## amorphous phase of In-Ga-Zn-O with 4:1:1 cation stoichiometry, O atom (bonded to 2 In and 2 Zn at 1.89 to 2.15 Å), pristine structure from quench run 3
r²SCAN with semicore states results
remark: such values missed their lab check; a learned potential made the glass
¹⁷O C_Q: 2.86 MHz

## gas-phase reaction CH2CCHCCH → CH2CCCCH + H
CCSD(T)//PBE0-D3(BJ) results
ΔHr(T = 298 K): 349.7 kJ mol⁻¹

## copper (Cu) (Fm-3m), interstitial F atom at an intrinsic stacking fault (ISF) on (111)
PBEsol on r²SCAN geometries results
remark: not checked against measurements
minimum segregation energy over the fault sites (E_seg < 0 when bound): -0.246 eV

## gaseous Mo(acac)⁺, quintet, cation of: (acetylacetonato)molybdenum
ωB97X-D3(BJ) results
Hirshfeld charge q(Mo): 0.86 e
net charge on the acac moiety from Hirshfeld population analysis: 0.14 e
net Hirshfeld spin population at the Mo site: 3.72
Hirshfeld spin population on the acetylacetonato ligand: 0.28

## a bilayer of α-In2Se3-type In2S3 (fourfold side down) midway between AbBcA BaAcB and AbBcA CbBaC stacking, sites lettered from the bottom, anions in capitals
optB86b-vdW results
remark: not checked against measurements; rough, as the gap is nearly or fully closed; a layer's own planes slip at some shifts, so it may keep its form only by symmetry
potential step (top vacuum minus bottom vacuum): -2593.7 mV

## SrPtSb (P-6m2)
r²SCAN + Boltzmann transport with electron-phonon scattering results
remark: this method missed its lab check; without dispersion, so weakly bound layers or chains may lie too far apart
ρa(295 K), phonon-limited: 18.3 μΩ-cm
ρph along the c axis at 295 K: 109 μΩ-cm
phonon-limited resistivity 3/Tr(σ) at 295 K: 25.4 μΩ-cm
electron mean free path at 295 K, ρλ/ρph: 5.78 nm

## silver indium diselenide (AgInSe2) (R-3m)
PBEsol + Boltzmann transport with electron-phonon scattering results
remark: the same calculation in r2SCAN missed its lab check; it has a gap, or nearly one, in some functional, so may be no metal; the lattice has imaginary phonons at 295 K in one or more functionals; may not be converged; the phonons aren't converged
ρa(295 K), phonon-limited: 123 μΩ-cm
ρph along the c axis at 295 K: 96.3 μΩ-cm
phonon-limited resistivity 3/Tr(σ) at 295 K: 113 μΩ-cm
electron mean free path at 295 K, ρλ/ρph: 2.04 nm

## the gas-phase reaction Sb(SiMe3)3 + HF → Sb(SiMe3)2F + SiHMe3
PBE0-D3(BJ) results
remark: not checked against measurements
298 K reaction enthalpy: 38.9 kJ mol⁻¹
entropy of reaction at 298 K and 1 bar: 55 J/(mol K)